crystal  system  functional  mag. moment on the F (atomic spheres, 6.83 fs) [μ_B]  mag. moment on the F (atomic spheres, 15.28 fs) [μ_B]  mag. moment on the F (atomic spheres, 24.37 fs) [μ_B]  mag. moment on the F (atomic spheres, 38.71 fs) [μ_B]  mag. moment on the F (atomic spheres, 57.13 fs) [μ_B]
(111)-oriented Si slab terminated with one H per top atom and then given 7.8 F-for-H substitutions per nm²  recoil ejection of F from the surface, 1.15 nm² slab at 0 K, outermost F with 1 bond to substrate Si, launched at 6.778 eV along the outward normal, single run  r2SCAN molecular dynamics  0.00  0.00  0.37  0.55  0.59